Calculated properties

With AMSET (on r2SCAN's bands), we obtain for rhombohedral Ag3Cd3Ga11Te20 (R3, #146) (light: sun, lifetime: 1, gap: HSE06, bands: semilocal) an electron mobility in the cell of 11.8 cm² V⁻¹ s⁻¹ and a hole mobility in the cell of 21.8 cm² V⁻¹ s⁻¹.